Simulation summary

Within DFT-r2SCAN, Hf3GeO8 (space group P-43m) is found to have an elastic constant (C11) of 413 GPa, an elastic constant (C12) of 166 GPa and an elastic constant (C44) of 85.6 GPa.

BeCdGe2As4 (space group I-4) was studied in DFT-r2SCAN, where its elastic constant (C16) equals 0.5 GPa.

Sc4BSe3 (space group Cmmm, no. 65) was studied in DFT-r2SCAN, where its elastic constant (C11) equals 167 GPa, its elastic constant (C12) equals 48.7 GPa, its elastic constant (C13) equals 63.4 GPa, its elastic constant (C22) equals 174 GPa, its elastic constant (C23) equals 37.8 GPa and its elastic constant (C33) equals 180 GPa.

Within r2SCAN+rVV10, BaSiS3 (space group C2/c, no. 15) is found to have an elastic constant (C11) of 45.2 GPa, an elastic constant (C12) of 22.7 GPa, an elastic constant (C13) of 29.1 GPa, an elastic constant (C22) of 43.6 GPa, an elastic constant (C23) of 29.0 GPa and an elastic constant (C33) of 73.8 GPa.